Calculated properties

We ran PET-OMat-S (machine-learned potential) on tetragonal Hf2N4TiV (space group I4/mmm) (remark: not the ground state) and found that its bulk modulus is 241 GPa. We ran DFT (PBEsol) on ScAu2Mg (space group Fm-3m) and found that its bulk modulus is 108 GPa. We ran PET-OMAD-S (machine-learned potential) on SiGe3O8 (space group Immm) and found that its bulk modulus is 236 GPa. We ran DFT (PBEsol) on rhombohedral thallium bismuth telluride (space group R-3m) and found that its bulk modulus is 35 GPa.